At the r2SCAN level, tetragonal ZnPdF4 (space group I-4) shows an electron density-of-states effective mass of 2.6 m₀, an effective conduction band density of states (300 K) of 1e+20 cm⁻³, an energy of the next conduction band above the lowest one of 4.29 eV, a hole effective mass mp* of 1.6 m₀, a density of states effective mass of holes of 7.6 m₀ and an effective valence band density of states (300 K) of 5.2e+20 cm⁻³.

According to r²SCAN+U, monoclinic Cr2V4O13 (space group P2_1/c) has an electron density-of-states effective mass of 9.7 m₀, an effective conduction band density of states (300 K) of 7.5e+20 cm⁻³, a splitting between the lowest CB and the next like-spin CB of 0.00 eV, a hole effective mass mp* of 9.9 m₀, a density of states effective mass of holes of 8.9 m₀ and an effective valence band density of states (300 K) of 6.7e+20 cm⁻³.